When IrZn4Ga (space group C2/c) is calculated with r2SCAN meta-GGA, the ε′(633 nm) is 7.1 and the imaginary permittivity ε″ at 633 nm is 29.
When Cu3Ag2Zn4 (space group C2/m) is calculated with r2SCAN meta-GGA, the ε′(633 nm) is -12 and the imaginary permittivity ε″ at 633 nm is 5.4.
When cubic NiRb2Cl6 (space group Fm-3m) is calculated with r²SCAN+U+rVV10, the density-of-states mass of conduction electrons is 1.8 mₑ, the effective density of states in the conduction band at 300 K is 5.8e+19 cm^-3, the energy offset of the second conduction band from the first is 0.63 eV, the mh is 2.0 mₑ, the DOS effective mass m*_DOS (holes) is 7.3 mₑ and the hole effective density of states (Nv) at 300 K is 5e+20 cm^-3.
We ran r²SCAN+rVV10 on monoclinic Sn4As3Se (space group C2/m) and found that its CIELAB lightness is 87, its a* coordinate in CIELAB color space is -3, its color parameter b* is 0.00 and its CIELAB chroma is 3.